[scalar-relativistic Hartree-Fock] isolated neutral O–Cl diatomic system, pair energy minus the sum of the isolated-atom energies, lowest state found (remark: not checked against measurements): energy relative to the separated atoms at R = 1.4 Å = 0.395 eV
[r2SCAN+rVV10] amorphous InGaZnO4 with a surface OH concentration of 6.9 per nm², reaction O-H* + O-AlEt2* → (O)2AlEt* + C2H6 (later ligand exchange; following O-H* + AlEt3 → O-AlEt2* + C2H6; the grafted Al is bonded to one O and one OH of the surface), in-plane supercell area 1.16 nm² (remark: one patch of a glass that a learned potential made; other bonds change too; the saddle covers only part of the step): TS distance between the H and C atoms that become bonded = 1.33 Å, transition-state interatomic distance of the O–H bond broken in the reaction = 1.34 Å, transition-state interatomic distance of the Al–C bond broken in the reaction = 2.14 Å, lower bound on the magnitude of the imaginary frequency at the transition state = 1033 1/cm